Calculated properties

Formula & Space group & Functional & Result & measured \\
\hline
ZnMoO4 & I-4 & r2SCAN+U & crystal density 2.49 g/cm^3 & ZnMoO4 (P-1): density = 4.34 g/cm³ \\
B3Fe2Ni & P21/m & r2SCAN & crystal density 6.98 g/cm^3; formation energy with respect to competing phases 20 meV/atom; cohesive energy (E_coh) 5.67 eV per atom; electronic DOS g(E_F) 0.34 per eV per atom & - \\
Sr3Cr2W2O12 & R-3m & r2SCAN & crystal density 6.59 g/cm^3; cohesive energy (E_coh) 6.03 eV per atom & - \\
BaLaMnO4 & I4mm & r2SCAN & crystal density 6.47 g/cm^3; formation energy with respect to competing phases 40 meV/atom; cohesive energy (E_coh) 5.89 eV per atom & - \\